DFT results

| Compound | Space group | Functional | Remark | Surface energy [J/m²] |
|---|---|---|---|---|
| tetragonal Be₂GeSiP₄(123) slab | I4̄ | r2SCAN | may be polar | 1.34 |